Calculated properties

hybrid DFT (HSE06) run on missing oxygen atom in a low-density amorphous InGaZnO4 network of 5.53 g/cm³, independent structural model 5 with 168 atoms (remark: a learned potential made the glass; not checked against measurements; the RPA puts such levels lower in energy; corrected for the glass's own relaxation) finished: energy separation EC − ET for the +2/0 transition between the lowest-energy sites of the two charge states = -0.06 eV